According to DFT (r2SCAN), La<sub>4</sub>AlSbSeS (space group P-1) has a volume of 31 Å³ per atom.

According to MACE-MPA-0 (machine-learned potential), In2GaAl2B3P8 (space group P222) has a G<sub>VRH</sub> of 36.69 GPa, a VRH Young's modulus of 96.14 GPa, a maximum zone-centre vibrational frequency of the computational cell of 496.6 1/cm, an enthalpy of mixing ΔH<sub>mix</sub> from the P222 end members Ga<sub>3</sub>Al<sub>2</sub>B<sub>3</sub>P<sub>8</sub> and In<sub>3</sub>Al<sub>2</sub>B<sub>3</sub>P<sub>8</sub> of 6.822 meV atom⁻¹, a ν (Hill average) of 0.310 and an estimated Vickers hardness (empirical correlation) of 5.540 GPa.

According to hybrid DFT (HSE06), Ta<sub>2</sub>AlC (space group Cmcm) has a density of states within about 0.4 eV of the Fermi energy of 0.282 states/eV per atom.

According to HISS, the (010) surface of InGaSe3 (space group Cc) (17.9 Å film) (remark: doubtful: it includes the strain energy of another functional's geometry) has a surface formation energy of 0.3 J m⁻².

According to DFT (r2SCAN), a CoCu<sub>2</sub>Al<sub>4</sub>(11-20) slab (space group R-3m) (4.1 Å film) has a spin polarisation near the Fermi level of 3.45 % and a highest spin moment of any atom of 1.790 μB.

At the r2SCAN+SOC level, a neutral Ag-on-Au antisite in AuAg2 (space group I4/mmm) (27-atom cell, Au-rich) (remark: doubtful: it includes the strain energy of another functional's geometry) shows an E<sub>form</sub> of 0.2 eV.

At the DFT (r2SCAN) level, an ordered Mg<sub>2.5</sub>Zn<sub>0.5</sub>Ga<sub>2</sub>(110) slab (space group P4/mmm) (7.0 Å film) (remark: doubtful: the cells may differ in a second way, such as a distortion that only some of them made, so their differences needn't come from the stated change) shows a work function of 4.0 eV.

At the DFT-PBEsol level, a neutral Hf vacancy (site 2 of 3) in Hf5Zn (space group P4/mmm) (24-atom cell) shows a density of states within about 0.4 eV of the Fermi energy of 1.118 states/eV per atom.

At the N12 level, an InGaNAs(110) slab (space group Pmc2<sub>1</sub>) (9.9 Å film) shows a conduction band minimum below the vacuum level of 4.2 eV.

At the DFT (r2SCAN) level, a neutral vacancy on the ruthenium sublattice (VRu) (next to 6 Ru, 1 Sb and 7 Ti) in Ti<sub>5</sub>Ru<sub>6</sub>Sb (space group Immm) (24-atom cell) shows an average outward breathing displacement of the defect's nearest neighbours of -0.029 Å and a maximum displacement of a host atom from its unrelaxed position of 0.142 Å.

At the DFT-PBEsol level, ordered Cd<sub>0.4</sub>Hg<sub>0.6</sub>Se<sub>0.4</sub>Te<sub>0.5</sub>S<sub>0.1</sub> (space group Pm) shows a heat of formation of -0.3 eV per atom.

According to DFT (r2SCAN), an oxygen-for-nitrogen substitution (ON) (next to 1 In and 5 Sc) in Sc<sub>4</sub>InGaN<sub>6</sub> (space group Pm) (1 in 12) has a substitution energy of -2.4 eV.

According to PBEsol+DMFT, Cu<sub>4</sub>Ga<sub>3</sub>FeS<sub>8</sub> (space group C2) has a maximum long-time d-shell magnetic moment in the paramagnetic phase of 3.217 μB and an instantaneous d-shell moment (maximum over sites) of 3.314 μB.

According to hybrid DFT (HSE06), an aluminum-for-gallium substitution (AlGa) (site 3 of 3) in a sheet of ordered In<sub>0.25</sub>Ga<sub>0.75</sub>Se (1 in 12) (remark: doubtful) has an E<sub>vac</sub> − E<sub>VBM</sub> of 6.4 eV.

At the DFT (r2SCAN) level, an Al atom occupying a Ga lattice site (next to 1 Ga and 3 Se) in a sheet of Ga3 S1 Se1 Te1 (1 in every 18 substituted) (remark: doubtful) shows an E<sub>vac</sub> − E<sub>VBM</sub> of 5.5 eV.

According to DFT (r2SCAN), Sr<sub>2</sub>Ca<sub>2</sub>La<sub>4</sub>In<sub>7</sub>Sn (space group R-3m) (far pair) has a density of states within about 0.4 eV of the Fermi energy of 0.588 states/eV per atom and an energy of the pair relative to the two isolated defects of -0.048 eV.